Within PBEsol, In4GaSb3P2 (space group Imm2) is found to have a ΔHf of -0.1 eV atom⁻¹. hexagonal VPt2Co2Ge (space group P-6m2, hexagonal) was studied in PBEsol (remark: doubtful), where its calculated E_gap equals 0.0 eV. rhombohedral Zr3Si3N8 (space group R3, rhombohedral) was studied in PET-MAD-S 1.6 (machine-learned potential), where its incompressibility equals 167 GPa. Within PBE, tetragonal GeTiO4 (space group P-421m, tetragonal) (biaxial ε∥ = -1.6%, (001) plane) is found to have a V/N of 10 A^3/atom. Within LDA, trigonal Al6Ni2Co (space group P-3m1, trigonal) is found to have a calculated E_gap of 0.0 eV. Within rev-vdW-DF2, a sheet of Nb2Se3Te (+1% biaxial strain in its plane) is found to have a density of states N(E) averaged over approximately EF ± 0.2 eV of 0.869 states/eV per atom. Within PBEsol, orthorhombic AlInMgO4 (space group Imma, orthorhombic) is found to have a unit-cell parameter a of 5.926 Å, a unit-cell parameter b of 6.129 Å, a lattice constant c of 8.615 Å, a density ρ of 4.885 g/cm^3, an average nearest-neighbor distance of 1.977 Å and a minimum first-shell distance around Al of 1.918 Å. tetragonal TiPbO3 (space group P4mm, tetragonal) (-1.5% equibiaxial strain in (110), other strain components zero) was studied in PBEsol, where its total (electronic + ionic) dielectric constant equals 86. When unstrained TiPbO3 (tetragonal perovskite, P4mm) is measured, the static permittivity is 200 (298 K).